Computed values

With mBEEF, we obtain for In4PSb3 [P3m1] (on the lattice of In4AsSb3) a density of states within about 0.2 eV of the Fermi energy of 0.039 states/eV per atom.
With PBEsol+SOC, we obtain for tetragonal CaPtSiGe2 [I4mm] a density of states within about 0.2 eV of the Fermi energy of 0.311 states/eV per atom.
Calculations on Fe3Zn [P4/mmm] with DFT-PBEsol (remark: doubtful: it relaxed to a cell whose proportions differ from the given one's by over 8%) yield a density of states within about 0.2 eV of the Fermi energy of 0.925 states/eV per atom, a Fermi velocity averaged over the Fermi surface of 2.714 10⁵ m/s, a spin polarization near EF of 3.55 % and a maximum atom-resolved spin moment of 1.795 Bohr magnetons.
Calculations on orthorhombic TaTi3C4 [Cmmm] with DFT-r2SCAN yield a density of states within about 0.2 eV of the Fermi energy of 0.215 states/eV per atom.